## Ru2Ni2EuB4 (#105)
PBE results
net magnetic moment: 0.0 μB/atom